Simulation summary

With rev-vdW-DF2, we obtain for W3Se4STe (Cm) a calculated E$_{gap}$ of 0.9 eV. With r²SCAN, we obtain for RuZrVN2 (R3m) a net magnetic moment μ of 0.4 μ_B/atom. With LDA, we obtain for K₄ZnAsP (R3m, no. 160) an average volume per atom of 33 A^3/atom. Calculations on NiNbSi (Imma) with r²SCAN yield a density of electronic states g(E) within roughly 0.2 eV on either side of the Fermi level of 0.640 states/eV per atom and an energy per atom referenced to the Pnma structure of 71.09 meV per atom. With MACE-MPA-0+D3(BJ) (machine-learned potential), we obtain for SnSiO$_4$ (P312) (P312 configuration, 12% heteroatomic pairs) a ΔH$_f$ of -2.2 eV per atom. With MACE-MPA-0 (machine-learned potential), we obtain for AgIr$_2$Mg$_6$ (P$\bar{3}$m1) an average volume per atom of 17 A^3/atom. Calculations on Ga$_2$Hf$_6$Ge (P4/mmm) with vdW-DF-cx yield a density of electronic states g(E) within roughly 0.2 eV on either side of the Fermi level of 1.010 states/eV per atom. Calculations on Cu$_3$W (Fm$\bar{3}$m) (under biaxial strain of -3.6% in the (001) plane) with HSE06 yield a mean carrier speed at the Fermi energy of 5.026 10⁵ m/s.